Calculated properties

sliding α-In<sub>2</sub>Se<sub>3</sub> vdW bilayer (outer cation planes fourfold coordinated, initial stacking AbBcA BaCcB, final stacking AbBcA CbAaC), stacking listed bottom to top, anions in uppercase; r2SCAN+rVV10 (remark: not checked against measurements; a layer's own planes slip at some shifts, so it may keep its form only by symmetry; a change to the β form may be easier than sliding); barrier to relative in-plane translation of the layers 21.91 meV per unit cell; activation energy per unit area for layer sliding 1.560 meV Å⁻²